Computed values

[DFT-r2SCAN] Ca4Sb2N, (100) film, about 10 Å thick (on the ordered crystal's own axes): work function = 4.1 eV
[DFT-PBEsol] monoclinic ordered Cs0.2Rb0.8F (C2/m, no. 12): theoretical direct band gap = 5.680 eV
[DFT-r2SCAN] Fr2NaFeCl6 (Fm-3m) (remark: doubtful): conduction-band effective mass = 4.05 m_e
[DFT-HSE06] CaB12Sn (Fm-3m), neutral Sn interstitial, 56-atom cell: theoretical gap between the highest occupied and lowest unoccupied levels = 0.000 eV
[SCAN+rVV10] Sr4AuZn3 (Pmm2), neutral Zn vacancy (site 3 of 3), 32-atom cell, from the pure elements (remark: doubtful: it includes the strain energy of another functional's geometry): defect formation energy = 0.7 eV
[DFT-HSE06] trigonal SrZnBiH (P3m1, no. 156): average volume per atom = 23 Å^3/atom
[DFT-HSE06] orthorhombic Ti3C2N (Immm, no. 71): theoretical bandgap = 0.0 eV
[DFT-r2SCAN] orthorhombic AgAu5Cu (Imm2, no. 44): density = 16.40 g/cm3, mean NN distance = 2.810 angstrom, lattice constant a = 2.912 angstrom, b lattice parameter = 3.914 angstrom, length of lattice vector c = 20.55 angstrom, average bond length from Ag to its 12 closest atoms = 2.902 angstrom
[HSE12] tetragonal MgSc4Ag (P4/mmm, no. 123): theoretical bandgap = 0.0 eV
[rev-vdW-DF2] rhombohedral CrSb3Se8 (R-3m, no. 166): density of electronic states g(E) within roughly 0.4 eV on either side of the Fermi level = 0.363 states/eV per atom, spin polarisation in the vicinity of the Fermi level = 0.77 %, maximum local spin moment = 2.373 μ_B
[DFT-HSE06] TiTa4Nb5 (P4/mmm), (110) surface, 9.3 Å film: density of electronic states g(E) within roughly 0.2 eV on either side of the Fermi level = 1.050 states/eV per atom
[r²SCAN+rVV10] orthorhombic W4ZrTiMo2S16 (Amm2, no. 38): theoretical bandgap = 0.0 eV
[SOGGA] tetragonal MgMo4Ir5 (P4/mmm, no. 123): theoretical bandgap = 0.0 eV
[DFT-PBEsol] orthorhombic Fe6CoPt (Pmmm, no. 47): density of electronic states g(E) within roughly 0.4 eV on either side of the Fermi level = 0.788 states/eV per atom, spin polarisation in the vicinity of the Fermi level = -35.75 %, maximum local spin moment = 2.778 μ_B
[DFT-HSE06] tetragonal TiRh2Al3 (110) surface (P4/mmm, no. 123), t_film = 8.3 Å (remark: doubtful: it includes the strain energy of another functional's geometry): surface energy = 2.0 J/m²
[PET-OMAD-S (machine-learned potential)] tetragonal WRh (P4/mmm, no. 123): average volume per atom = 14 Å^3/atom
[DFT-HSE06] TaRh2Al, thin film exposing the (110) face, thickness ≈ 10 Å, Ga substituted for the outermost Al: density of electronic states g(E) within roughly 0.2 eV on either side of the Fermi level = 0.517 states/eV per atom
[DFT-HSE06] monoclinic ordered In0.75Al0.25N (Pm, no. 6), B_Al (site 1 of 2), on 1 of 4 sublattice sites: theoretical maximum gap around the Fermi energy = 1.275 eV, theoretical gap between the highest occupied and lowest unoccupied levels = 1.275 eV
[DFT-HSE06] orthorhombic Ca2TiNi3As4 (C222, no. 21): density of electronic states g(E) within roughly 0.4 eV on either side of the Fermi level = 0.335 states/eV per atom
[DFT-PBEsol] Ag3PO4 (R3c): lattice constant a = 8.387 angstrom, length of lattice vector c = 10.62 angstrom
[HISS] orthorhombic Sr2SiO4 (001) surface (Fddd, no. 70), t_film = 6.4 Å (remark: doubtful: it includes the strain energy of another functional's geometry): surface energy = 0.8 J/m²
[DFT-r2SCAN] hexagonal SrNi2Zn3 (P6/mmm, no. 191), Fe_Ni, on 1 of 12 sublattice sites: density of electronic states g(E) within roughly 0.4 eV on either side of the Fermi level = 0.491 states/eV per atom, spin polarisation in the vicinity of the Fermi level = -2.98 %, net magnetic moment of the simulation cell (spin only) = 2.198 μ_B, maximum local spin moment = 2.864 μ_B
[DFT-r2SCAN] tetragonal Ba2RhPdGa (P4/nmm, no. 129), Rb_Ba (10-fold site), Rb doping level: 12.5%: lattice constant a = 4.481 angstrom, length of lattice vector c = 15.15 angstrom, average of the 10 shortest interatomic distances from the doping site = 3.636 angstrom, atomic volume change ΔΩ/Ω0 = 1.413 %
[HISS] orthorhombic La2CuSn6 (010) surface (Amm2, no. 38), t_film = 8.9 Å: work function = 4.1 eV